Simulation summary

Compound & Space group & System & Functional & Remark & Result \\
\hline
Mg2Sn3O8 & P63mc, #186 & - & DFT-r2SCAN & - & average on-site force constant of Mg 151 N/m; average on-site force constant of Sn 440 N/m; average on-site force constant of O 219 N/m \\
TiMnAs2 & P-3m1 & - & DFT-PBEsol & - & 300 K current-weighted mean free path of conduction electrons 4.4 nm; conductivity spin polarization (σ_maj − σ_min)/(σ_maj + σ_min) 30 % \\
Pb3Zr2TiO9 & Cm, #8 & - & DFT-r2SCAN & - & C11 199 GPa; C12 75.9 GPa; C13 113 GPa; C22 242 GPa; C23 99.8 GPa; C33 130 GPa \\
Bi4Se5S & C2/m, #12 & mobile electrons & r2SCAN with spin–orbit coupling & The undoped crystal's own electrons and holes change the coefficient by 10 μV/K or more up to 10¹⁹ per cm³ at 300 K, up to 10²⁰ at 600 K and up to 10²⁰ at 900 K, and the second set's often at heavier doping and lower temperature too. Those values hang on the overlap, and on giving electrons and holes the same relaxation time. r2SCAN can close a real gap. HSE06 gives these bands a gap of 0.07 eV & Seebeck coefficient S at T = 900 K and doping concentration 1e+18 cm⁻³ -75 μV K⁻¹; Seebeck coefficient S at T = 900 K and doping concentration 1e+19 cm⁻³ -77 μV K⁻¹; Seebeck coefficient S at T = 900 K and doping concentration 1e+20 cm⁻³ -90 μV K⁻¹; Seebeck coefficient S at T = 900 K and doping concentration 1e+21 cm⁻³ -59 μV K⁻¹ \\
Co2Mn3O8 & Pmn21 & at 600 K & r2SCAN+U & - & third- to second-order force ratio F3/F2 in percent at classical thermal displacements 19; percent 4-phonon contribution to τ⁻¹ of heat-carrying phonons 8; off-diagonal contribution to lattice thermal conductivity in percent 7 \\
Na3SbO4 (sodium orthoantimonate) & P2/c, #13 & - & DFT-r2SCAN & - & u_rms(O) along a at 298 K 0.080 Å; O rms displacement from equilibrium along b, ⟨u_b²⟩^(1/2), at 298 K 0.079 Å; 298 K rms displacement ⟨u_c²⟩^(1/2) of oxygen atoms 0.079 Å \\
huntite-type holmium aluminum borate & - & - & DFT-r2SCAN & - & Raman shift Δν̃ of the most intense peak 1023 1/cm; area percentage of the strongest Raman peak 29; scattering efficiency of the strongest Raman-active phonon 11 ×10⁻⁹ per cm per sr; Raman efficiency (total) 39 ×10⁻⁹ per cm per sr; average electronic contribution to the dielectric constant 3.08 \\
CuGa5S8 & P-42m, #111 & - & DFT-r2SCAN & signs depend on the cell's orientation & e14 component of the piezoelectric stress tensor -0.12 C/m2; e36 component of the piezoelectric stress tensor -0.06 C/m2 \\
AgInSe2 (silver indium diselenide) & R3m, #160 & - & r2SCAN with spin–orbit coupling & The undoped crystal's own electrons and holes change the coefficient by 10 μV/K or more up to 10²⁰ per cm³ at 300 K, up to 10²¹ at 600 K and up to 10²¹ at 900 K, and the second set's often at heavier doping and lower temperature too. Those values, of which some even have their sign reversed, hang on the overlap, and on giving electrons and holes the same relaxation time. r2SCAN can close a real gap. HSE06 gives these bands no gap & 300 K conductivity-to-relaxation-time ratio (undoped) 21 ×10¹⁸ per Ω m s; 600 K conductivity-to-relaxation-time ratio (undoped) 26 ×10¹⁸ per Ω m s; 900 K conductivity-to-relaxation-time ratio (undoped) 31 ×10¹⁸ per Ω m s \\
Tb(SeO3)Cl & Pnma, #62 & - & DFT-HSE06 & - & ion-clamped dielectric constant 3.05; refractive index (RI) 1.75; linear birefringence 0.092; below-gap reflectance 0.074; electronic polarisability 10.9 Å³ per formula unit \\
LuPS4 & P21/c & - & r2SCAN+rVV10 and r2SCAN & - & conduction-band Fröhlich electron–phonon coupling constant 1.49; e⁻ polaron binding energy 47 meV; electron-polaron mass m_pol 1.2 m_0; Frohlich coupling strength for holes 1.99; polaronic binding energy of a hole 63 meV; polaron mass for holes 2.6 m_0 \\
BiGeTe3 & P-31m, #162 & 300 K & r2SCAN+rVV10 & - & frequency ω at which the normalized cumulative κL of 100 nm grains reaches 50% 31 1/cm; frequency ω at which the normalized cumulative κL of 100 nm grains reaches 90% 76 1/cm \\
Y2MnSbO7 & Imma, #74 & - & r2SCAN+U and HSE06 & - & ε(0) 18.0 \\
CuAuGa2O4 & P-6m2 & at 300 K & DFT-r2SCAN & - & lattice thermal conductivity 20 W/(m·K); kL (no isotope scattering) 20 W/(m·K); κL at 100 nm grain size 10 W/(m·K); thermal diffusivity due to phonons 7.1 mm²/s; ρc_v 2.83 MJ/(m³ K); anharmonic linewidth/frequency (heat-capacity-weighted, %) 1.5 \\
TaO2I & Cmcm, #63 & - & r2SCAN+rVV10 & without LO-TO splitting & highest phonon wavenumber at q = 0 (without LO–TO splitting) 799 1/cm \\
Y3MnAlS7 & P63 & - & DFT-r2SCAN & without LO-TO splitting & highest phonon wavenumber at q = 0 (without LO–TO splitting) 481 1/cm \\
CaMg2Bi2 & P-3m1, #164 & - & r2SCAN with spin–orbit coupling & The undoped crystal's own electrons and holes change the coefficient by 10 μV/K or more up to 10¹⁸ per cm³ at 600 K and up to 10¹⁹ at 900 K, and the second set's often at heavier doping and lower temperature too. Those values hang on the gap, and on giving electrons and holes the same relaxation time. r2SCAN usually makes a gap too narrow. HSE06 gives these bands a gap of 0.51 eV & a-axis electrical conductivity per relaxation time σ/τ of the undoped material at 300 K 0.00010 ×10¹⁸ per Ω m s; a-axis electrical conductivity per relaxation time σ/τ of the undoped material at 600 K 0.047 ×10¹⁸ per Ω m s; a-axis electrical conductivity per relaxation time σ/τ of the undoped material at 900 K 0.48 ×10¹⁸ per Ω m s; intrinsic electrical conductivity in the c direction divided by the relaxation time at 300 K 0.00014 ×10¹⁸ per Ω m s; intrinsic electrical conductivity in the c direction divided by the relaxation time at 600 K 0.041 ×10¹⁸ per Ω m s; intrinsic electrical conductivity in the c direction divided by the relaxation time at 900 K 0.35 ×10¹⁸ per Ω m s \\
CN & Pnnm & electrons & HSE06 with spin–orbit coupling & - & largest ratio of power factor to scattering time at 300 K 18 ×10¹⁰ W/(m K² s); largest ratio of power factor to scattering time at 600 K 43 ×10¹⁰ W/(m K² s); largest ratio of power factor to scattering time at 900 K 71 ×10¹⁰ W/(m K² s) \\
Nd2HgO4 & C2/m, #12 & - & DFT-r2SCAN & - & Nd RMS displacement per axis at 0 K 0.031 Å; Hg RMS displacement per axis at 0 K 0.035 Å; O RMS displacement per axis at 0 K 0.058 Å \\
Ba2Ti11O24 & P1 & - & DFT-r2SCAN & - & upper bound on the polarization switching barrier 56.6 meV/atom; upper bound on the polar well depth 56.6 meV/atom; ideal polarisation reversal field (upper limit) 138 MV/cm; energy of the nonpolar reference structure relative to the polar phase 56.6 meV/atom \\
Co2O(PO4) & C2/c, #15 & 300 K & r2SCAN+U & - & third- to second-order force ratio F3/F2 in percent at classical thermal displacements 14; percent 4-phonon contribution to τ⁻¹ of heat-carrying phonons 11; off-diagonal contribution to lattice thermal conductivity in percent 8 \\
Ca2MnO3 & Immm, #71 & - & r2SCAN+U & - & average on-site force constant of Ca 166 N/m; average on-site force constant of Mn 97 N/m; average on-site force constant of O 124 N/m \\
MgCdO2 & R-3m, #166 & hole carriers & HSE06 with spin–orbit coupling & - & Seebeck coefficient S at T = 900 K and doping concentration 1e+18 cm⁻³ 887 μV K⁻¹; Seebeck coefficient S at T = 900 K and doping concentration 1e+19 cm⁻³ 689 μV K⁻¹; Seebeck coefficient S at T = 900 K and doping concentration 1e+20 cm⁻³ 490 μV K⁻¹; Seebeck coefficient S at T = 900 K and doping concentration 1e+21 cm⁻³ 292 μV K⁻¹ \\
pyrochlore yttrium dititanate & - & hole carriers & HSE06 with spin–orbit coupling & - & largest ratio of power factor to scattering time at 300 K 36 ×10¹⁰ W/(m K² s); largest ratio of power factor to scattering time at 600 K 59 ×10¹⁰ W/(m K² s); largest ratio of power factor to scattering time at 900 K 61 ×10¹⁰ W/(m K² s) \\